- K1 Mg1 Sb1 (P4/nmm): GGA-PBEsol elastic constant C33 38.21 GPa, elastic constant C44 11.49 GPa, Poisson's ratio (Hill average) 0.243, longitudinal speed of sound in a polycrystal 3.713 km/s, transverse speed of sound in a polycrystal 2.165 km/s, elastic Debye temperature 227.5 K
- Ga1 In1 S3 (R32): GGA-PBEsol elastic constant C33 131.0 GPa, elastic constant C44 21.18 GPa, Poisson's ratio (Hill average) 0.354, longitudinal speed of sound in a polycrystal 5.142 km/s, transverse speed of sound in a polycrystal 2.447 km/s, elastic Debye temperature 302.2 K
- Mo1 O6 Re1 (P4mm): GGA-PBEsol elastic constant C33 344.5 GPa, elastic constant C44 63.86 GPa, Poisson's ratio (Hill average) 0.295, longitudinal speed of sound in a polycrystal 7.851 km/s, transverse speed of sound in a polycrystal 4.231 km/s, elastic Debye temperature 590.5 K
- As1 In3 P2 (I-4m2): PBE+D4 elastic constant C33 86.63 GPa, elastic constant C44 38.68 GPa, Poisson's ratio (Hill average) 0.295, Vickers hardness (empirical estimate) 4.392 GPa, longitudinal speed of sound in a polycrystal 4.485 km/s, transverse speed of sound in a polycrystal 2.417 km/s
- Sr2SnTiO6 (P4/mmm): GGA-PBEsol elastic constant C33 316.9 GPa, elastic constant C44 95.26 GPa
- Al1 H4 Th2 (I4/mcm): GGA-PBEsol elastic constant C33 212.1 GPa, elastic constant C44 66.85 GPa, Poisson's ratio (Hill average) 0.241, longitudinal speed of sound in a polycrystal 4.637 km/s, transverse speed of sound in a polycrystal 2.708 km/s, elastic Debye temperature 379.0 K
- Hf1 Nb1 O6 Sr2 (P4/mmm): GGA-PBEsol elastic constant C33 357.6 GPa, elastic constant C44 65.08 GPa, Poisson's ratio (Hill average) 0.286, longitudinal speed of sound in a polycrystal 6.666 km/s, transverse speed of sound in a polycrystal 3.647 km/s, elastic Debye temperature 509.6 K
- ordered Si0.5Sn0.5 (P-3m1): GGA-PBEsol elastic constant C33 117.8 GPa, elastic constant C44 22.23 GPa
- GeSiO4 (P-421m): r²SCAN+D3(BJ)-ATM elastic constant C33 680.9 GPa, elastic constant C44 201.0 GPa
- Al1 Ga1 In2 O6 (P-6m2): GGA-PBEsol elastic constant C33 298.2 GPa, elastic constant C44 101.9 GPa, Poisson's ratio (Hill average) 0.311, longitudinal speed of sound in a polycrystal 6.960 km/s, transverse speed of sound in a polycrystal 3.645 km/s, elastic Debye temperature 541.7 K
- otavite (CdCO3): r2SCAN meta-GGA elastic constant C33 107.1 GPa, elastic constant C44 36.19 GPa, Poisson's ratio (Hill average) 0.348, longitudinal speed of sound in a polycrystal 5.574 km/s, transverse speed of sound in a polycrystal 2.694 km/s, elastic Debye temperature 399.4 K
- Pd8PI (P-4): GGA-PBE elastic constant C33 138.3 GPa, elastic constant C44 35.41 GPa